diffusion of the Si vacancy along the coincidence interface of tetragonal MoSi2(110) with β-Si3N4(0001), matched at 3:1 surface cells, rotated by 29.9°, Si3N4 strained by 3.1% and 2.8% | PBEsol (remark: the same calculation in r2SCAN missed its lab check; an idealized interface) | segregation energy from the same defect in bulk MoSi2 (negative if bound) -0.07 eV
diffusion of the pair of substitutional P and a vacancy on Si sites along the (114)[1-10] symmetric tilt grain boundary in C11b MoSi2 | RPBE (remark: not checked against measurements) | segregation energy from the same defect in bulk MoSi2 (negative if bound) -1.92 eV
diffusion of the interstitial N along the coincidence interface of tetragonal MoSi2(110) with Ta-terminated WC-type TaN(0001), matched at 4:9 surface cells, rotated by 0.1°, TaN strained by 2.8% and 2.5% | RPBE (remark: the same calculation in r2SCAN missed its lab check; an idealized interface) | segregation energy from the same defect in bulk MoSi2 (negative if bound) -3.97 eV
diffusion of the Mo vacancy along the coincidence interface of tetragonal MoSi2(110) with two sheets of graphene, matched at 4:13 surface cells, rotated by 13.9°, graphene strained by 2.1% and 1.8% | r²SCAN+rVV10 (remark: the same calculation in r2SCAN missed its lab check; an idealized interface) | segregation energy from the same defect in bulk MoSi2 (negative if bound) -2.22 eV
diffusion of the pair of substitutional Sb and a vacancy on Si sites along the coincidence interface of tetragonal MoSi2(110) with N-terminated TiN(111), matched at 4:9 surface cells, rotated by 0.1°, TiN strained by 0.9% and 0.6% | r2SCAN (remark: this method missed its lab check; an idealized interface) | segregation energy from the same defect in bulk MoSi2 (negative if bound) -1.83 eV